DFT results

Compound	System	Functional	Result
fourth transition state in the aqueous oxidation of the Ge-Si bond of Ge(SiH3)(OH)2-SiH3 (a cluster model of SiGe) by HO2⁻	2 further explicit waters, etchant at 1 mol/L, multistep oxidation; at this point: Ge-O forms and O-O breaks	B3LYP-D4/C-PCM	Ge-Si distance (bond to the leaving group) 2.826 Å; magnitude of the imaginary frequency 246 cm-1; Ge-O distance (forming bond) 2.593 Å; angle between the forming bond and the bond to the leaving group 37 degrees
TS2 for Ge–Si bond cleavage in GeH(SiH3)2-SiH3 (SiGe cluster model) by aqueous OH⁻	3 further explicit waters, etchant at 1 mol/L, direct path with no adduct; at this point: H transfer	B3LYP-D4/C-PCM	Ge-Si distance (bond to the leaving group) 4.088 Å; magnitude of the imaginary frequency 1216 cm-1
intermediate in the aqueous cleavage of the Ge-Si bond of Ge(SiH3)(OH)2-SiH3 (a cluster model of SiGe) by HO2⁻ (keeping its O-O bond)	3 further explicit waters, etchant at 1 mol/L, associative path; at this point: adduct	B3LYP-D4/C-PCM	Ge-Si distance (bond to the leaving group) 2.405 Å
intermediate 2 of the Ge(SiH3)(OH)2-SiH3 + HF2⁻ reaction in water (Ge–Si scission, cluster model of SiGe)	1 further explicit water, etchant at 1 mol/L, associative path; at this point: with the bond broken and a new group on the center	B3LYP-D4/C-PCM	Ge-Si distance (bond to the leaving group) 4.143 Å; Ge-F distance (new bond) 1.798 Å; angle between the new bond and the bond to the leaving group 123 degrees
the first intermediate in the aqueous oxidation of the Ge-Si bond of GeH(SiH3)(OH)-SiH3 (a cluster model of SiGe) by H2O2	3 further explicit waters, etchant at 1 mol/L, multistep oxidation; at this point: with the bond whole	B3LYP-D4/C-PCM	Ge-Si distance (bond to the leaving group) 2.964 Å
first intermediate in the aqueous oxidation of the Ge-Si bond of Ge(OSiH3)3-SiH3 (a cluster model of SiGe under its native oxide) by HO2⁻	3 further explicit waters, etchant at 1 mol/L, multistep oxidation; at this point: adduct	B3LYP-D4/C-PCM	Ge-Si distance (bond to the leaving group) 2.392 Å
the first transition state in the aqueous cleavage of the Ge-Si bond of GeH2(OH)-SiH3 (a cluster model of SiGe) by water	3 further explicit waters, in pure water, direct path with no adduct; at this point: Ge-O forms, Ge-Si breaks and H transfer	B3LYP-D4/C-PCM	Ge-Si distance (bond to the leaving group) 3.479 Å; magnitude of the imaginary frequency 60 cm-1; Ge-O distance (forming bond) 1.844 Å; angle between the forming bond and the bond to the leaving group 171 degrees
intermediate in the aqueous oxidation of the Ge-Si bond of GeH(SiH3)(OH)-SiH3 (a cluster model of SiGe) by HO2⁻	3 further explicit waters, etchant at 1 mol/L, multistep oxidation; at this point: with the bond whole	B3LYP-D4/C-PCM	Ge-Si distance (bond to the leaving group) 2.405 Å